[HSE06 hybrid DFT] ZnO, Y replacing Zn, defect charge of +1: smallest eigenvalue of the on-site force-constant matrix of Y = 16.1 eV/Å², on-site IFC of Y (intermediate axis) = 20.7 eV/Å², largest eigenvalue of the on-site force-constant matrix of Y = 20.7 eV/Å²
[HSE06 hybrid DFT] monoclinic HfO2, Y replacing Hf, defect charge of -1: smallest eigenvalue of the on-site force-constant matrix of Y = 18.3 eV/Å², on-site IFC of Y (intermediate axis) = 20.9 eV/Å², largest eigenvalue of the on-site force-constant matrix of Y = 22.1 eV/Å²
[HSE06 hybrid DFT] 4H-SiC, Y replacing C, 4H polytype, C k site, charge state +2, 1 unpaired electron, Y relaxed off-site (remark: from a small supercell, whose images affect the defect strongly): smallest eigenvalue of the on-site force-constant matrix of Y = 9.4 eV/Å², on-site IFC of Y (intermediate axis) = 19.4 eV/Å², largest eigenvalue of the on-site force-constant matrix of Y = 40.3 eV/Å²
[DFT (PBEsol)] rhombohedral GaInZnO4 (#160), Y replacing Zn, ordered model, q = +1 (remark: its small supercell probably lowers the symmetry): smallest eigenvalue of the on-site force-constant matrix of Y = 17.6 eV/Å², on-site IFC of Y (intermediate axis) = 17.7 eV/Å², largest eigenvalue of the on-site force-constant matrix of Y = 21.2 eV/Å²